- rutile TiO2 with 3 Sn for Ti in 8 formula units, one quasi-random cell, stress-free, space group C2, the ideal rutile cell's axes a ≤ b: GGA-PBEsol (remark: the same calculation in PBEsol on the r2SCAN+rVV10 structure missed its lab check; functionals give different space groups) high-frequency dielectric constant along a 5.81, bb component of the electronic dielectric tensor 5.81, high-frequency relative permittivity parallel to the c axis 6.87
- rutile modification of TiO2, (001) film at -2% biaxial strain, space group P42/mnm, the ideal rutile cell's axes a ≤ b: PBEsol on r²SCAN+rVV10 geometries (remark: this method missed its lab check) high-frequency dielectric constant along a 7.61, bb component of the electronic dielectric tensor 7.61, high-frequency relative permittivity parallel to the c axis 8.71
- (100)-oriented anatase TiO2/ZrO2 superlattice, 2 and 1 cation planes in turn, stress-free, space group C2/m, the ideal anatase cell's axes: LDA (remark: the same calculation in PBEsol on the r2SCAN+rVV10 structure missed its lab check) high-frequency dielectric constant along a 6.15, bb component of the electronic dielectric tensor 6.02, high-frequency relative permittivity parallel to the c axis 5.66
- perovskite compound KTaO3, (001) film at -2% biaxial strain, space group P4mm, pseudocubic axes a ≤ b: GGA-PBEsol (remark: the same calculation in PBEsol on the r2SCAN+rVV10 structure missed its lab check) high-frequency dielectric constant along a 5.28, bb component of the electronic dielectric tensor 5.28, high-frequency relative permittivity parallel to the c axis 4.86
- Ga-doped anatase TiO2 with 2 Ga substituting for Ti and 1 oxygen vacancy per 12 formula units, lowest arrangement found, stress-free, space group C2/m, the ideal anatase cell's axes a ≤ b: GGA-PBEsol (remark: the same calculation in PBEsol on the r2SCAN+rVV10 structure missed its lab check) high-frequency dielectric constant along a 6.08, bb component of the electronic dielectric tensor 5.63, high-frequency relative permittivity parallel to the c axis 5.71
- Ruddlesden-Popper Ca3Zr2O7, stress-free, space group Cmc21, the ideal Ruddlesden-Popper cell's axes a ≤ b: PBEsol on r²SCAN+rVV10 geometries (remark: this method missed its lab check) high-frequency dielectric constant along a 4.40, bb component of the electronic dielectric tensor 4.40, high-frequency relative permittivity parallel to the c axis 4.30
- rutile TiO2 with 1 Ti replaced by Lu and 1 by Ta in a supercell of 8 formula units, lowest arrangement found, stress-free, space group Cm, the ideal rutile cell's axes a ≤ b: LDA (remark: the same calculation in PBEsol on the r2SCAN+rVV10 structure missed its lab check) high-frequency dielectric constant along a 6.47, bb component of the electronic dielectric tensor 6.47, high-frequency relative permittivity parallel to the c axis 7.46
- perovskite compound SrTiO3, (110) film at +2% biaxial strain, space group Cc, pseudocubic axes a ≤ b: GGA-PBEsol (remark: the same calculation in PBEsol on the r2SCAN+rVV10 structure missed its lab check) high-frequency dielectric constant along a 5.94, bb component of the electronic dielectric tensor 5.94, high-frequency relative permittivity parallel to the c axis 5.74
- anatase TiO2 with 1 Mg for Ti and 1 W for Ti in 8 formula units, lowest arrangement found, stress-free, space group P-42m, the ideal anatase cell's axes a ≤ b: PBEsol on r²SCAN+rVV10 geometries (remark: this method missed its lab check) high-frequency dielectric constant along a 6.22, bb component of the electronic dielectric tensor 6.22, high-frequency relative permittivity parallel to the c axis 5.77
- Al-substituted rutile TiO2 (16-f.u. supercell, 2 Al_Ti, 1 oxygen vacancy), lowest arrangement found, (110) film at +1% biaxial strain, space group Cm, the ideal rutile cell's axes a ≤ b: GGA-PBEsol (remark: the same calculation in PBEsol on the r2SCAN+rVV10 structure missed its lab check; the rutile cell can't hold a distortion that may lower it; for one orientation of the dopants) high-frequency dielectric constant along a 6.14, bb component of the electronic dielectric tensor 6.14, high-frequency relative permittivity parallel to the c axis 7.42
- Ruddlesden-Popper phase Sr2TiO4, (001) film at -0.5% biaxial strain, space group I4/mmm, the ideal Ruddlesden-Popper cell's axes a ≤ b: PBEsol on r²SCAN+rVV10 geometries (remark: this method missed its lab check) high-frequency dielectric constant along a 5.15, bb component of the electronic dielectric tensor 5.15, high-frequency relative permittivity parallel to the c axis 4.81
- SrTiO3 perovskite with 1 Sr on Ti sites and 1 oxygen vacancy per 8 f.u., lowest arrangement found, stress-free, space group P1, pseudocubic axes a ≤ b ≤ c: GGA-PBEsol (remark: the same calculation in PBEsol on the r2SCAN+rVV10 structure missed its lab check) high-frequency dielectric constant along a 5.31, bb component of the electronic dielectric tensor 5.29, high-frequency relative permittivity parallel to the c axis 5.24